Calculated properties

When an O atom (bonded to 1 In, 1 Ga and 1 Zn; 3.42 Å from the defect) at an O vacancy (charge +2; the missing O was bonded to 2 In and 2 Zn; nearest metals Zn at 2.1 Å, In at 2.3 Å, In at 2.4 Å, Zn at 2.6 Å and Ga at 3.2 Å) in amorphous form of InGaZnO4 is calculated with r2SCAN meta-GGA (remark: such values missed their lab check; a learned potential made the glass), the NQCC C_Q for ¹⁷O is 5.05 MHz and the quadrupolar asymmetry parameter η_Q is 0.52.